First-principles data

crystal & space group & theory & result \\
\hline
monoclinic Cu2ZnGeO4 & P2/c & HSE06+D3 & atomic volume 10.8 Å^3/atom \\
tetragonal AcMg2Pd2 & I4/mmm & r²SCAN & E_f -0.68 eV atom⁻¹ \\